- ferroelectric NbLiO3 (R3c), rhenium substitutional on lithium: DD-RSH-CAM (remark: spin-orbit coupling matters here, and is left out; less sure for a partly filled d or f shell; an unsure finite-size correction) (6+/5+) charge transition level above the VBM 2.56 eV, (6+/5+) charge transition level below the CBM 3.63 eV